Simulation summary

| crystal | system | functional | remark | transition-state energy relative to the separated reactants [eV] | activation energy from the adsorbed state [eV] |
|---|---|---|---|---|---|
| amorphous SiO2 with 4.1 OH per nm² | reaction [C4H10O3P]* + Ru(tmm)(CO)3 → [C4H10O3P]Ru(tmm)(CO)2* + CO (Ru(tmm)(CO)3 = tricarbonyl(trimethylenemethane)ruthenium) at a full inhibitor layer of butylphosphonic acid (bound by BuPO3H2 + OH* → PC4H10O3* + H2O; 3.4 per nm²), 1.45 nm² cell | optB88-vdW//r²SCAN+rVV10 | not checked against measurements; an unconfirmed saddle; one patch of a glass that a learned potential made; the slab has a lower form | 0.82 | 1.79 |